Computed values

1. TmAuTe2 (P-3m1): HSE06 hybrid DFT (remark: 4f levels left out) calculated electronic band gap 0.50 eV
2. In2 Nb4 O11 (R3̄c, No. 167): r2SCAN meta-GGA calculated electronic band gap 0.43 eV
3. Ta2MoFe (Fm-3m): r2SCAN meta-GGA calculated electronic band gap 0.00 eV
4. Mn1 Ta1 Te1 (F4̄3m, No. 216): DD-RSH-CAM with spin-orbit coupling calculated electronic band gap 0.74 eV
5. Ga19 P4 Sb15 (R3, No. 146): HSE06 hybrid DFT calculated electronic band gap 1.01 eV
6. As2 Sc3 Se1 (Immm, No. 71): r2SCAN meta-GGA calculated electronic band gap 0.00 eV
7. Cl2 H1 Ho1 (P6₃/mmc, No. 194): r2SCAN+rVV10 (remark: 4f levels left out) calculated electronic band gap 4.74 eV
8. Mg1 P8 Te1 (P2₁/m, No. 11): HSE06 hybrid DFT calculated electronic band gap 0.88 eV
9. AuSbTe (C2/c): HSE06 hybrid DFT calculated electronic band gap 0.43 eV
10. Ge4 P2 Zn1 (I4₁/amd, No. 141): HSE06 hybrid DFT calculated electronic band gap 0.12 eV
11. Tl4CaTe3 (I4/mcm): HSE06 hybrid DFT calculated electronic band gap 0.50 eV
12. Pr3HfAs2F7 (P-3): HSE06 hybrid DFT (remark: 4f levels left out) calculated electronic band gap 0.60 eV